{"formula": "O vacancy defect near the polar-face SiO2/4H-SiC interface, model no. 3", "case": "5.2 Å into the amorphous SiO2 from interface 2, the C face, (000-1), of 4H-SiC against SiO2, at a site bonded to 2 Si", "xc": "HSE06 hybrid DFT", "remark": "one site in one model; not converged with the cell's size; this method missed its lab check", "transition level above valence band of 4H-SiC (+2/0) [eV]": 0.65, "transition level below conduction band of 4H-SiC (+2/0) [eV]": 2.49, "transition level above valence band of amorphous SiO2 (+2/0) [eV]": 3.14, "transition level below conduction band of amorphous SiO2 (+2/0) [eV]": 4.33}